Computed values

Within r²SCAN+D3(BJ), the (010) Al2B3As3Sb2 surface in Imm2, #44 (5.6-Å-thick slab) (remark: doubtful: the cells may differ in a second way, such as a distortion that only some of them made, so their differences needn't come from the stated change) is found to have a surface energy of 1.04 J/m2.